Simulation summary

Task: estimate the DFT (r2SCAN) result for MgSSe4Zn4 (space group R3m) (-1.5% (10-10) biaxial strain).
Answer: mean electron effective mass 0.16 electron masses

Task: estimate the SOGGA result for B2Ba2CdO6 (space group R-3m).
Answer: mean electron effective mass 0.42 electron masses

Task: estimate the revPBE0 result for Ga2AlSb2P (space group Imm2).
Answer: computed band gap 2.0 eV

Q: What does DFT (r2SCAN) give for Cu6Ga (space group R-3m)?
A: The density is 9.012 g/cm³, the mean distance to the nearest neighbour is 2.467 Å, the lattice constant a is 4.064 Å, the lattice constant c is 17.43 Å and the mean distance from the Ga site to its 8 nearest neighbours is 2.494 Å.

Task: estimate the r2SCAN+D3(BJ) result for As4Te5 (space group P2_1/m).
Answer: formation energy 0.1 eV per atom

Q: What does SevenNet-l3i5 (machine-learned potential) give for Mg2NbO6Sc (space group Fm-3m)?
A: The formation energy is -2.3 eV per atom.

Task: estimate the AM05 result for C4HfSiTa2 (space group P3m1).
Answer: density of states within about 0.2 eV of the Fermi level 0.201 states/eV per atom

Q: What does r2SCAN+rVV10 give for CrS8TiZr2 (space group P-3m1) (using the Zr2TiTaS8 cell parameters)?
A: The net magnetic moment is 0.2 μB per atom.

Q: What does hybrid DFT (HSE06) give for Na5AuAs2 (space group R-3m)?
A: The volume is 23 Å³ per atom.

Task: estimate the DFT (PBEsol) result for Nb3MoCo2Cu2 (space group P4mm).
Answer: lowest optical phonon at the zone centre (negative if imaginary) -60.87 cm⁻¹

Q: What does r2SCAN+D3(BJ) give for Ca3Fe2O5Br2 (space group I4/mmm) (-4.5% biaxial strain in the (001) plane)?
A: The volume is 15 Å³ per atom.

Task: estimate the hybrid DFT (HSE06) result for Au2CdGeSe3Te (space group Cm) (remark: doubtful).
Answer: computed band gap 0.4 eV

Q: What does SevenNet-l3i5 (machine-learned potential) give for Mg2SbN3 (space group C2/c)?
A: The lowest optical phonon at the zone centre (negative if imaginary) is 128.6 cm⁻¹.

Task: estimate the DFT (PBEsol) result for MnNi2 (space group Cmcm) (remark: not the ground state).
Answer: bulk modulus 198 GPa

Q: What does DFT (r2SCAN) give for PdSn3 (space group Pmmn)?
A: The lattice constant a is 3.523 Å, the lattice constant b is 6.011 Å, the lattice constant c is 8.833 Å, the density is 8.212 g/cm³ and the mean distance to the nearest neighbour is 2.781 Å.

Q: What does hybrid DFT (HSE06) give for NbFe2Co8 (space group C2/m) (+5.4% shear strain between [010] and [100])?
A: The net magnetic moment is 1.8 μB per atom.